Calculated properties

AlVO4 (P6422)
functional: GGA-PBE
calculated density: 2.25 g/cm3
E_compound − E_competing phases: -56 meV per atom
cohesive energy per atom: 6.19 eV per atom